First-principles data

compound; symmetry; case; functional; remark; work function [eV]; experiment
CoPd3Ni3; R3m; (11-20) slab, slab thickness = 6.5 Å; r²SCAN; -; 4.47; -
YAu4Zn3; R-3m; (10-10) slab, slab thickness = 5.1 Å; LDA; -; 4.45; -
Ta2W3Si10; C2/m; (001) slab, slab thickness = 10.2 Å; r²SCAN; -; 4.10; -
MgHfZrZn; P4mm; (110) slab, slab thickness = 8.7 Å; BLYP; -; 2.70; -
Au3Ga2Al; Pmmn; (001) surface, 10.5 Å film; N12; -; 3.91; -
Ti3NbRu4; P4/mmm; (110) slab, slab thickness = 8.7 Å; HSE06; -; 4.59; -
LaCrSe3; Pnma; (010) slab, slab thickness = 7.9 Å; GGA-PBEsol; -; 4.50; -
In3Se; R-3m; (10-10) surface, 4.5 Å film; GGA-PBEsol; doubtful; 4.25; -
Ba4AsSe2; Cmcm; (010) slab, slab thickness = 15.1 Å; LDA; -; 0.85; -
TaRhCoZn; F-43m; (110) slab, slab thickness = 6.4 Å; HSE06; doubtful; 4.62; -
ScZr2N3; -; slab model of the (10-10) surface, ~11 Å slab cut parallel to {211} of the cubic parent structure, with O occupying the outermost N sites; HSE06; -; 3.71; -
La3FeC3; Cmcm; (001) slab, slab thickness = 5.4 Å; HSE12s; doubtful; 2.39; -
Eu2PBr; R-3m; (10-10) slab, slab thickness = 3.6 Å; HSEsol; doubtful: this k-mesh is coarse for a metal; 3.59; -
BaMg2Ge2; -; slab model of the (100) surface, thickness of about 9 Å, with substitution of the outermost Mg by Zn; GGA-PBEsol; -; 3.47; -
IrCo6Ni5; Immm; (001) slab, slab thickness = 15.7 Å; GGA-PBEsol; -; 4.84; -
rock salt zirconium nitride; -; (001) slab, slab thickness = 20.5 Å; GGA-PBEsol; -; 2.33; ZrN (Fm-3m): work function 3.9 eV
Sn2HgBi2; P-1; (100) slab, slab thickness = 17.6 Å; LDA; -; 4.32; -
ScZrRuFe; F-43m; (110) slab, slab thickness = 6.7 Å; GGA-PBEsol; -; 4.27; -
TiTaSn; -; slab model of the (001) surface, with a thickness of about 7 Å; HISS; -; 4.24; -
Ti3W4; -; slab model of the (0001) surface, ~13 Å slab cut parallel to {111} of the cubic parent structure, with Re occupying the outermost W sites; optB86b-vdW; -; 4.92; -
NiSnBi; -; slab model of the (11-20) surface, thickness: approx. 8 Å, indexing: ordered cell, substitution: Pb for outermost Sn; GGA-PBEsol; -; 4.18; -
NiCu8; I4/mmm; (001) surface, 7.1 Å film; N12; -; 4.20; -
GdPt2In; -; slab model of the (10-10) surface, thickness of about 8 Å, with substitution of the outermost Gd by La; GGA-PBEsol; -; 3.57; -
GdGa2; P6/mmm; (10-11) slab, slab thickness = 10.8 Å; HSEsol; -; 4.02; -
MgInVCl6; P312; (11-20) surface, 9.5 Å film; GGA-PBEsol; -; 5.45; -
Ca4In2O; I41/amd; (001) surface, 13.7 Å film; HISS; -; 3.20; -
ScHfZr2; Pnma; (001) slab, slab thickness = 19.2 Å; v2-sregTM; -; 3.27; -
IrRh2Pt; P4/mmm; (110) slab, slab thickness = 7.6 Å; LDA; -; 5.48; -
IrNi4; -; (100) film, about 8 Å thick ({310} on the underlying cubic axes), with Fe for the outermost Ni; HISS; doubtful; 4.02; -
HfSTe; P3m1; atomically thin sheet, 1L nanosheet; optB86b-vdW; -; 4.82; -
ScNbN2; P63/mmc; (11-20) slab, slab thickness = 7.6 Å; LDA; -; 3.53; -
Ca3IrAl3Si2; -; (10-10) film, about 12 Å thick (on the ordered crystal's own axes), with Sr for the outermost Ca; HSE06; -; 2.45; -